DFT-HSE06 gives wurtzite MgTe in P63mc a calculated bandgap of 3.3 eV. Experiment gives it a band gap of 3.49 eV (β, wurtzite, direct).
DFT (LDA) gives TiV2Mo in Fm-3m (at the lattice parameters of TiNb2Mo) a calculated bandgap of 0.0 eV.
DFT-HSE06 predicts that ordered Ba0.5Sr0.5AlGaO4 in P-3 (under biaxial strain of +0.5% in the (0001) plane) has a calculated bandgap of 5.4 eV.
HSEsol predicts that Rh2PtNiAl4 in R-3m has a calculated bandgap of 0.0 eV.